DFT results

| compound | case | theory | remark | result |
|---|---|---|---|---|
| clean (111) surface of copper | reaction C6H9* + H2 → BuCCH + H* at a full inhibitor layer of 1-hexyne (bound by BuCCH → C6H9* + ½ H2; 6.1 per nm²), 10 Pa gas pressure, 1.48 nm² cell | transition-state theory on r²SCAN+rVV10 | this method missed its lab check on layers' densities and losses | −kB d ln k_des/d(1/T) of the gaseous product at 250 °C 1.75 eV; log10 of the prefactor of desorption of the gaseous product in s⁻¹ at 250 °C 19.9; base-10 logarithm of the product desorption rate constant in s⁻¹ at 250 °C 3.1 |
| model SiOCH: methylated a-SiO2, 2.8 Si-CH3 nm⁻², 1.4 OH nm⁻² | reaction O-[C3H9Si]* + NiCp2 → O-Ni(C5H5)* + [C3H9Si]C5H5 (NiCp2 = bis(cyclopentadienyl)nickel) at a full inhibitor layer of (dimethylamino)trimethylsilane (bound by SiMe3(NMe2) + H* → SiC3H9* + C2H7N; 0.7 per nm²), simulation cell cross-section 1.45 nm² | r²SCAN+rVV10 | an unconfirmed saddle; its electronic state is in doubt; one patch of a glass that a learned potential made; the slab may have a lower form | Bader net atomic charge of the reacting O at the saddle point -1.59 e; Bader net atomic charge of the reacting Si at the saddle point 2.87 e; Bader net atomic charge of the reacting Ni at the saddle point 0.91 e; Bader net atomic charge of the reacting C at the saddle point -0.46 e |
| bare TiN(100) surface | tricarbonyl(trimethylenemethane)ruthenium adsorbed on a full inhibitor layer of p-toluidine (bound by toluidine → C7H8N* + ½ H2; 5.6 per nm²), less one molecule per cell,, simulation cell cross-section 1.78 nm² | r²SCAN+rVV10 | not checked against measurements; its electronic state is in doubt | adsorption energy for molecular (undissociated) adsorption, negative if favourable -0.50 eV |
| β-Si3N4(0001) surface with 6.0 Cl atoms and 6.0 NH groups per nm² | tetrakis(dimethylamido)hafnium adsorbed, 10 Pa gas pressure, 1.50 nm² cell | transition-state theory on r²SCAN+rVV10 | not checked against measurements | base-10 logarithm of the equilibrium fractional coverage of the intact adsorbate at 250 °C, without reactions -10.2 |
| clean (110) surface of tungsten | reaction WF6 → WF5* + F* at a full inhibitor layer of acetic acid (bound by AcOH → C2H3O2* + ½ H2; 7.4 per nm²), less one molecule per cell,, simulation cell cross-section 1.48 nm² | r²SCAN+rVV10 | not checked against measurements; from a constrained structure, not a true saddle; the adsorbed precursor is ionized, so this holds only at about one per cell; the inhibitors move aside, over an unknown barrier | ΔE‡ (from the adsorbed state) 2.05 eV |
| amorphous MoO3 with an OH density of 4.1 nm⁻², as a model of native Mo oxide | reaction Ru(EtCp)2 → C14H17Ru* + H* (by C-H scission; Ru(EtCp)2 = bis(ethylcyclopentadienyl)ruthenium) at a full inhibitor layer of aniline (bound by aniline + OH* → C6H6N* + H2O; 2.7 per nm²), less one molecule per cell,, simulation cell cross-section 1.46 nm² | HSE06-D3(BJ)//r²SCAN+rVV10 | not checked against measurements; a structure isn't fully relaxed; one patch of a glass that a learned potential made | reaction energy from the separated reactants to the adsorbed products -0.25 eV |
| amorphous Al2O3 with 7.2 OH per 100 Å² of surface | MoO2Cl2 adsorbed on a full inhibitor layer of octylphosphonic acid (bound by OctPO3H2 → OctPO3H2*; 4.5 per nm²), simulation cell cross-section 1.11 nm² | HSE06-D3(BJ)//r²SCAN+rVV10 | not checked against measurements; one patch of a glass that a learned potential made; the reference layer relaxed to a lower form; the slab has a lower form | adsorption energy for molecular (undissociated) adsorption, negative if favourable -0.51 eV |
| bare Pt(111) | reaction MoCl5 → MoCl4* + Cl* at a full inhibitor layer of butanal (bound by butanal → C4H7O* + ½ H2; 5.4 per nm²), 1.67 nm² cell | r²SCAN+rVV10 | not checked against measurements; the adsorbed precursor is ionized, so this holds only at about one per cell; the inhibitors move aside, over an unknown barrier; the reference layer relaxed to a lower form | ΔE‡ (from the adsorbed state) 1.35 eV |
| pristine cubic TaN(100), distorted | reaction Ru(EtCp)(dmpd) → C14H19Ru* + H* (by C-H scission, with the H going to the surface's N; Ru(EtCp)(dmpd) = (2,4-dimethylpentadienyl)(ethylcyclopentadienyl)ruthenium), 10 Pa gas pressure, 1.54 nm² cell | transition-state theory on optB88-vdW//r²SCAN+rVV10 | r2SCAN+rVV10 missed its lab check on sticking probabilities; a higher saddle may lie on the way; a structure isn't fully relaxed; crowded by its periodic images; its electronic state is in doubt; the adsorbed molecule has a nearly broken bond; the ideal slab's distortion is peculiar to this cell; the product can fall back, so it assumes a further step that takes 1 s; with estimated vibrations | lg(r_net / s⁻¹) per site, competing pathways excluded, T = 150 °C -10.8; lg(r_net / s⁻¹) per site, competing pathways excluded, T = 250 °C -8.5; lg(r_net / s⁻¹) per site, competing pathways excluded, T = 350 °C -6.9; lg(r_net / s⁻¹) per site, competing pathways excluded, T = 450 °C -5.7 |
| W-terminated WC(0001), bare | reaction MoO2Cl2 → MoOCl* + O* + Cl* (in which further bonds part too), 10 Pa gas pressure, 0.88 nm² cell | transition-state theory on rev-vdW-DF2//r²SCAN+rVV10 | this method missed its lab check on sticking probabilities; a bond of the adsorbed molecule is much longer than in the gas; a lower path may exist; a lower, reacted state exists; a structure isn't fully relaxed; other bonds change too; with estimated vibrations | lg(r_net / s⁻¹) per site, competing pathways excluded, T = 150 °C 0.4; lg(r_net / s⁻¹) per site, competing pathways excluded, T = 250 °C 2.7; lg(r_net / s⁻¹) per site, competing pathways excluded, T = 350 °C 3.9; lg(r_net / s⁻¹) per site, competing pathways excluded, T = 450 °C 4.1 |
| clean (10-10) surface of ruthenium | reaction MoOCl4 → MoOCl3* + Cl*, simulation cell cross-section 0.92 nm² | RPBE//r²SCAN+rVV10 | not checked against measurements; its electronic state is in doubt; other bonds change too; r2SCAN+rVV10's magnetism here may be an artefact | energy change from isolated reactants to adsorbed products, surface annealed -4.23 eV |
| amorphous HfO2 with 6.7 OH per 100 Å² of surface | reaction OctPO3H2 → C8H18O3P* + H* (by O-H scission; OctPO3H2 = octylphosphonic acid), simulation cell cross-section 2.39 nm² | r²SCAN+rVV10 | one patch of a glass that a learned potential made | dTS(H–O) of the bond formed in the reaction 1.21 Å; dTS(O–Hf) of the bond formed in the reaction 2.12 Å; O–H separation at the saddle point for the bond that breaks 1.20 Å; minimum possible magnitude of the transition state's imaginary frequency 301 cm-1 |